Computed values

* HgZnS2 [R3m]: G0W0 with the Wannier-Mott model (from r²SCAN) (remark: with the binding by the Wannier-Mott model) calculated optical gap E_opt from G_0W_0 plus the Bethe-Salpeter equation 1.47 eV, lowest direct exciton energy (G0W0+BSE) 1.47 eV
* zircon-type NbBO4: G0W0 with the Bethe-Salpeter equation (from r²SCAN) calculated optical gap E_opt from G_0W_0 plus the Bethe-Salpeter equation 3.85 eV, lowest direct exciton energy (G0W0+BSE) 3.85 eV, calculated binding energy of the exciton associated with the optical gap 0.50 eV